Computed values

When F at the Σ9 (221)[1-10] symmetric tilt grain boundary in fcc Cu (substituting for Cu, 1.3 solute atoms per nm²) is calculated with r2SCAN meta-GGA, the minimum F-Cu distance is 2.03 Å, the F solute Bader net charge is -0.76 e and the expansion normal to the boundary relative to the clean boundary is 0.00 Å.